DFT results

With r²SCAN, we obtain for SbS$_2$ [C2/m] an E$_f$ of -0.2 eV per atom.
With r²SCAN, we obtain for NaBa$_4$Bi$_3$O$_{12}$ [Im$\bar{3}$m] an E$_f$ of -2.0 eV per atom.
Calculations on PbGe$_2$Se$_2$ [P$\bar{3}$m1] with r2SCAN+rVV10 yield an E$_f$ of -0.3 eV per atom.
With r²SCAN, we obtain for Ba$_2$Si$_2$HF [Amm2] an E$_f$ of -1.3 eV per atom.
Calculations on NaBiP2Se6 [P21] with r2SCAN+rVV10 yield an E$_f$ of -0.4 eV per atom.
Calculations on Zr$_2$SnC MAX phase with r²SCAN yield an E$_f$ of -0.9 eV per atom.
Calculations on InThTe [P4/nmm] with r²SCAN yield an E$_f$ of -1.0 eV per atom.
Calculations on half-Heusler MgPtSb [F$\bar{4}$3m] with r²SCAN yield an E$_f$ of -0.8 eV per atom.
With r2SCAN+rVV10, we obtain for Cs2Mo3Sb3 [P-6m2] an E$_f$ of -0.3 eV per atom.
Calculations on SrVO$_2$N [P4mm] with r²SCAN yield an E$_f$ of -2.4 eV per atom.
With r²SCAN, we obtain for Nb$_8$S [Amm2] an E$_f$ of -0.2 eV per atom.
With r2SCAN+D4, we obtain for ZnZrN$_2$ [P3m1] an E$_f$ of -1.0 eV per atom.
With r²SCAN, we obtain for BaCuSi$_2$O$_6$ [Pmmm] an E$_f$ of -2.1 eV per atom.
Calculations on RbGeBrF3 [P1] with r²SCAN yield an E$_f$ of -2.4 eV per atom.
With r²SCAN, we obtain for chalcopyrite CuFeS$_2$ an E$_f$ of -0.5 eV per atom. As measured, it has a formation enthalpy of -190.4 kJ/mol (tetragonal, 298 K).
Calculations on Zr$_2$TiNbSb$_2$ [P$\bar{4}$m2] with PBEsol yield an E$_f$ of -0.7 eV per atom.